* Ba2AgSb (Fm-3m): r²SCAN+rVV10 splitting of the top two valence bands 1.33 eV
* InAsO4 (I41/amd): DFT (r2SCAN) splitting of the top two valence bands 0.05 eV
* KPbVO4 (Pnma): DFT (r2SCAN) splitting of the top two valence bands 0.00 eV
* ordered K0.5Li0.5HgCl3 (R-3): r²SCAN+rVV10 splitting of the top two valence bands 0.00 eV
* Na3Tl(TeO3)2 (P-3): DFT (r2SCAN) splitting of the top two valence bands 0.31 eV
* Cu2HgSiTe3Se (Cm): r²SCAN+rVV10 splitting of the top two valence bands 0.05 eV
* Hg2PCl2 (C2/m): r²SCAN+rVV10 splitting of the top two valence bands 0.26 eV
* Cs2AcBiSe4 (P2/m): r²SCAN+rVV10 splitting of the top two valence bands 0.28 eV
* Ba3Rh(BO3)3 (R-3): DFT (r2SCAN) splitting of the top two valence bands 0.14 eV
* Rb2PtPo2 (Immm): r²SCAN+rVV10 splitting of the top two valence bands 0.00 eV
* Na3PtSc3O8 (R-3m): DFT (r2SCAN) splitting of the top two valence bands 0.08 eV
* C12H8N6O2S2 (P-1): r²SCAN+rVV10 splitting of the top two valence bands 0.10 eV
* Al2O3 (Pnnm): DFT (r2SCAN) splitting of the top two valence bands 0.00 eV
* YWN3 (Ama2): DFT (r2SCAN) splitting of the top two valence bands 0.36 eV
* C24H30Cl2N6Pd (P-1): r²SCAN+rVV10 splitting of the top two valence bands 0.00 eV
* Ba2YAlSe5 (P-1): r²SCAN+rVV10 splitting of the top two valence bands 0.07 eV